Computed values

lithium vanadium selenide (LiVSe$_{2}$) (R$\bar{3}$m), under 6 GPa pressure by PBEsol => total magnetic moment per atom 0.49 μB per atom
WNb2C3 (P-3m1), +2% biaxial strain in the (0001) plane, other dimensions held by vdW-DF2 => computed bandgap energy 0.00 eV
CoVSe4 (Cmmm), at 7.5 GPa by AM05 => D(E) averaged from about 0.2 eV below to about 0.2 eV above E$_{F}$ 0.735 states/eV per atom
In$_{2}$Al$_{4}$As$_{4}$BiP (P3m1) by r2SCAN => mean atomic volume 25.5 Å3/atom
Co$_{6}$ZnGeC$_{2}$ (P4/mmm), biaxially strained by -1.6% in the (001) plane by LDA => out-of-plane strain normal to (001) 1.204 %
tin platinum sulfide (SnPtS$_{4}$), 2D sheet, biaxial in-plane strain ε = +1.2% by PBEsol => mean distance to the closest neighbouring atom 2.419 angstrom, height difference Δz between the highest and lowest atoms 2.758 angstrom, shortest Pt nearest-neighbour distance 2.384 angstrom, longest Pt bond length in the first coordination shell 2.394 angstrom
aluminum gallium nitride (AlGa$_{2}$N$_{3}$) (Cc), -1.5% [100] uniaxial strain, lateral dimensions fixed by TASK => electron band mass 0.25 m0
Li$_{2}$Ga$_{2}$Se$_{3}$S (Cm), biaxially strained by +2% in the (001) plane by PET-MAD-S 1.6 (machine-learned potential) => mean atomic volume 22.9 Å3/atom
Hf$_{3}$ZrCAs$_{3}$ (Amm2) by PBE => formation enthalpy -0.91 eV per atom
AsO$_{2}$ (arsenic dioxide) (P4$_{2}$/mnm) by PBEsol => D(E) averaged from about 0.2 eV below to about 0.2 eV above E$_{F}$ 0.323 states/eV per atom
Cs$_{2}$Pb$_{2}$Cl$_{3}$Br$_{3}$ (Cm) by PBEsol => orientationally averaged effective hole mass (harmonic average) 0.186 m0
Bi$_{2}$STe$_{2}$, 2D sheet by PBE => electron band mass 0.12 m0
cubic STO (Pm$\bar{3}$m), uniaxial [111] strain of +0.5% by rigid-ion Morse (force field) => strain energy E$_{s}$ 0.283 meV atom⁻¹, applied uniaxial stress (σ > 0 for tension) 1.501 GPa
intermetallic PdNi$_{3}$ (C2/m), uniaxial [001] strain of +2.4% by PBE => mean atomic volume 12.2 Å3/atom
α-tin monosulfide, biaxially strained by +3% in the (100) plane by HSE06@PBE (remark: doubtful) => computed smallest valence-to-conduction band gap at the same k-point 1.528 eV; vs experimental value: unstrained SnS (orthorhombic, Pnma): smallest direct gap 1.3 eV (approximate)
ordered Sb$_{2}$Se$_{0.5}$Te$_{2.5}$ (P1), biaxially strained by +3% in the (100) plane by r2SCAN+D3(BJ) => cell length a 4.190 angstrom, unit-cell edge length b 7.555 angstrom, length of lattice vector c 10.83 angstrom, mass per unit volume 6.011 g/cc, mean distance to the closest neighbouring atom 2.941 angstrom, shortest Sb nearest-neighbour distance 2.747 angstrom